Hf3Cu4Si2 [P-62m] | PBEsol with spin–orbit coupling | Drude plasma energy: 2.3 eV | ⟨v_F²⟩^(1/2): 0.27 ×10⁶ m/s | ħω_ln: 17 meV | coupling-weighted RMS phonon energy: 22 meV | λ⟨ω²⟩: 140 meV² | λ-weighted median phonon energy: 17 meV